DFT results

According to HSE06, Pb2TeO5 in C2/m has a calculated bandgap energy of 2.73 eV.

According to PBEsol+DMFT, the (010) surface of CoFe2Se4 (cobalt iron selenide) in C2/m (3.5 Å film) has a maximum long-time d-shell magnetic moment in the paramagnetic phase of 1.245 μ_B, a highest instantaneous on-site magnetic moment of the d electrons of 2.207 μ_B and a quasiparticle mass renormalization of 2.308.

At the MS1 level, the (110) surface of Y3Cu4Si2 (yttrium copper silicide) in C2/m (7.6 Å film) (remark: doubtful: it includes the strain energy of another functional's geometry) shows a γ_surf of 1.62 J m⁻².

According to SevenNet-l3i5+D3(BJ) (machine-learned potential), PtSnS4 (platinum tin sulfide) in C2/m has a bulk elastic modulus of 46 GPa.

According to r2SCAN, the (11-20) surface of ZrNiGe (zirconium nickel germanide) in P63mc (4.1 Å film) has an average nearest-neighbor distance of 2.518 angstrom, a geometric slab thickness excluding atomic radii of 2.558 angstrom and a shortest interatomic distance of 2.501 angstrom.

According to PET-OMAD-S (machine-learned potential), Ti5Mo2C7 (titanium molybdenum carbide) in R-3m has an elastic constant C44 of 173.0 GPa and a Voigt-Reuss-Hill Poisson ratio ν_VRH of 0.268.

At the r2SCAN level, the (100) surface of CdHgZn3Se5 in Imm2 (8.2 Å film) shows a calculated Eg^dir of 1.573 eV.

At the SevenNet-l3i5 (machine-learned potential) level, Cs4PtO4 in I4/m shows a formation energy of -1.05 eV per atom.

At the LDA level, an intermetallic Sc2Cu2In(100) slab in P4/mbm (7.1 Å film) (remark: doubtful) shows a D(E) averaged from about 0.2 eV below to about 0.2 eV above EF of 1.009 states/eV per atom.

At the PBEsol level, a (110)-cut slab of ZrO2 (zirconia) (about 7 Å thick, with Sn for the outermost Zr) shows an ionization potential (IP) of 6.85 eV.

According to HSE06, a K2O4PTl(100) slab in Imm2 (14.2 Å film) has an ionization potential (IP) of 5.94 eV.

According to PBEsol, the Ni_Cr defect (site 2 of 2) in Cr2WMoC4 (chromium tungsten molybdenum carbide) in Pmm2 (1 in 8) has a substitution energy E_sub of 2.50 eV.